Simulation summary

1. PdPt4Si (I4/mcm): r²SCAN average volume per atom 15 Å3/atom